Simulation summary

single Ne atom on a freestanding 1H-WSe$_{2}$ monolayer with one Se vacancy in the top surface, at its physisorption minimum on the upper side / r2SCAN+rVV10 / theoretical Γ-point band gap (80-atom sheet supercell): 1.34 eV
HfSi$_{2}$ (hafnium disilicide) [#63], C49, cell axes c < a < b, [001] tensile loading with transverse stresses relaxed to zero / DFT-r2SCAN (remark: past the first instability in r2SCAN) / ΔV/V$_{0}$ at 26.2% tensile strain: 12.7 %
a bilayer of GaSe-type Ga2SeTe (Te-Ga-Ga-Se from the bottom) on ZrSe2 in AbC AbbA stacking, sites lettered from the bottom, anions in capitals, strained to a common lattice / optB86b-vdW (remark: not checked against measurements; rough, as the gap is nearly or fully closed) / Δφ (electrostatic potential in vacuum, above minus below): 21.3 mV / frequency of the shearing vibration between rigid layers: 15.5 cm-1 / layer-breathing phonon frequency with the layers treated as rigid: 28.2 cm-1
amorphous phase of In-Ga-Zn-O with 3:2:1 cation stoichiometry, O atom (bonded to 2 In and 1 Ga; 2.75 Å from the defect) at an O vacancy with one H 2.4 Å away (charge -1; as H on metal; the missing O was bonded to 1 In, 1 Ga and 2 Zn; the metals nearest to the vacant site are In at 1.7 Å, In at 1.9 Å, Ga at 2.5 Å, In at 2.5 Å and In at 3.4 Å) / HSE06 on r2SCAN geometries (remark: such values missed their lab check; a learned potential made the glass; it may ionize in a larger cell; metals trap two of the electrons, and in HSE06 such forms are almost never as stable as charge +1) / C_Q (e²qQ/h) of ¹⁷O: 4.04 MHz